ZnMgO2 (I41/amd), uniaxial strain ∥ [001]: -1.6% / rigid-ion Morse (force field) / volume: 9 Å³/atom
Na2MgH4 (I4/mmm) / r2SCAN / energy of formation: -0.3 eV/atom
NbCrBa2S5O (I4mm) / PBEsol (remark: not the ground state) / net moment: 0.3 μB/atom
Fe2Sb (P4/nmm) / WC / density of states within about 0.4 eV of the Fermi level: 0.809 states/eV per atom / spin polarisation near the Fermi level: -28.54 % / largest spin moment on one atom: 2.517 μB
Ba3NP (P63/mmc) / HSE06 / energy of formation: -0.8 eV/atom
Sr3SSe2 (Immm) / evGW0@r2SCAN / calculated band gap: 3.8 eV
RhAgCs2Cl6 (P-3m1) / r2SCAN / energy of formation: -1.4 eV/atom
PdPt5 (Cmmm), under +4.5% shear between [001] and [100] / PBEsol (remark: without LO-TO splitting) / top optical phonon: 214 cm-1
ZnCdSe2 (P63mc) / PET-OMAD-S (machine-learned potential) / mean lattice thermal conductivity at 300 K: 5.194 W/(m K) / lattice thermal conductivity across the c axis at 300 K: 5.438 W/(m K) / lattice thermal conductivity along the c axis at 300 K: 4.708 W/(m K) / mean lattice thermal conductivity at 300 K with a single isotope of each element: 5.316 W/(m K)
MnVTa (Imma) / HSE12 (remark: doubtful: it relaxed to a cell whose proportions differ from the given one's by over 8%) / calculated band gap: 0.0 eV
AlIn2NAs2 (P3m1) / HSEsol (remark: without LO-TO splitting) / top optical phonon: 704 cm-1
Cd2BN2Cl (C2/c) / r2SCAN-L / hole mass (harmonic mean over directions): 1.051 m_e
Ga2NAs (R3m), at 6 gigapascals / PBEsol / density of states within about 0.2 eV of the Fermi level: 0.140 states/eV per atom / resistivity times mean free path, ρλ (mean over directions): 41.33 10⁻¹⁶ Ω m² / resistivity times mean free path, ρλ (in the basal plane): 33.50 10⁻¹⁶ Ω m²
FeCo2In2Ga2 (Fmmm) / PBEsol+DMFT / largest lasting moment of a d shell in the paramagnet: 0.732 μB / largest instantaneous moment of a d shell: 1.908 μB / mass enhancement of the quasiparticles: 1.776
MgTa2C (R-3m) / PET-OMAD-S (machine-learned potential) / bulk modulus: 134 GPa
Al2InScN4 (P-4m2) / rSCAN / mean electron mass: 0.29 m_e